Calculated properties

We ran r²SCAN with half a core hole on an O atom (of a hydroxyl; neighbours Ga at 2.02 Å (which has 5 O), Zn at 2.02 Å (5 O), Ga at 2.08 Å (5 O); H at 0.970 Å; 0.97 Å from the defect) at interstitial H (charge +1; as a hydroxyl; nearest metals Ga at 2.4 Å, Ga at 2.7 Å, Zn at 2.7 Å, Ga at 2.8 Å and Ga at 3.2 Å) in amorphous InGaZnO4 (a-InGaZnO4) (broadened by 1 eV, energy scale aligned to the experimental peak of ZnO) (remark: not checked against measurements; a learned potential made the glass; includes a lasting rearrangement of the glass) and found that its oxygen K-edge photoabsorption cross section at peak 1 of 3 is 1.24 Mb, its X-ray absorption cross-section σ at the 2nd of 3 O K-edge peaks is 1.23 Mb and its photoabsorption cross-section σ at the 3rd of 3 O K-edge peaks is 0.99 Mb.
We ran r²SCAN with a full core hole on an O atom (neighbours Ga at 1.83 Å (which has 4 O), Zn at 1.89 Å (4 O), Zn at 1.95 Å (4 O)) in amorphous In-Ga-Zn-O (In:Ga:Zn = 1:3:6) (non-defective cell, melt-quench realization 2, spectrum broadened by 1 eV, photon energies calibrated using the experimental ZnO peak) (remark: not checked against measurements; a learned potential made the glass) and found that its oxygen K-edge photoabsorption cross section at peak 1 of 3 is 0.93 Mb, its X-ray absorption cross-section σ at the 2nd of 3 O K-edge peaks is 1.00 Mb and its photoabsorption cross-section σ at the 3rd of 3 O K-edge peaks is 0.46 Mb.